Computed values

Calculations on a film, in (101) orientation, of NbPd (approximately 9 Å thick, {111} in cubic notation) with WC yield an electron work function of 4.73 eV.